DFT results

diamond-cubic germanium (Fd3̄m), oxygen-boron pair (Oᵢ–B_Ge), at the measured lattice, charge -1, C1 but nearly Cs symmetry, local vibrational mode: the 3rd highest of 5, mainly a stretch of Ge-B by r²SCAN → ν_harm 541 1/cm, vibrational wavenumber in the harmonic approximation using a cell with 64 sites and a single k point 545 1/cm, mode wavenumber in the harmonic approximation (defect B as B-10 rather than B-11) 565 1/cm, harmonic wavenumber after ¹⁶O → ¹⁸O isotopic substitution of the defect's oxygen 540 1/cm
α-cristobalite SiO₂(101) surface with 4.9 single silanol groups per nm², band of the Mo-O stretch of O bonded to Mo (one mode per cell) at the reacting site after the step O-MoOCl3* + H2O → O-MoOCl2(OH)* + HCl (earlier: MoOCl4 binds at O-H and loses Cl as HCl), simulation cell of 1.6 nm² by PBEsol (remark: such values missed their lab check in r2SCAN+rVV10; the product may have lower forms) → ν̃_harm 1035 1/cm
Ir(111) with no preadsorbed species, band of the antisymmetric C-H stretch of CH3 bonded to Al and Ir (the higher in wavenumber of 2 such; one mode per cell) at the reacting site before the step Cl* + AlMe2* → AlMe2Cl (earlier: AlMe2Cl monomer dissociates at its bond to Cl), simulation cell of 1.0 nm² by rev-vdW-DF2 (remark: such values missed their lab check in r2SCAN+rVV10) → ν̃_harm 2968 1/cm
Ru(0001) with no preadsorbed species, band of the antisymmetric C-H stretch of CH3 bonded to three Ru (2 modes per cell) at the reacting site after the step GaMe3 → GaMe2* + Me*, simulation cell of 1.0 nm² by rev-vdW-DF2 (remark: such values missed their lab check in r2SCAN+rVV10; the product may have lower forms) → intensity-weighted harmonic frequency ΣI_iω_i/ΣI_i 2763 1/cm